C (space group Fd-3m), N on C's site next to O on C's site, charge +1, C3v symmetry
functional: r2SCAN
⟨d(N–C)⟩ over 3 C neighbors of the defect N: 1.456 Å
⟨d(O–C)⟩ over 3 C neighbors of the defect O: 1.515 Å
net spin magnetic moment: 0 μ_B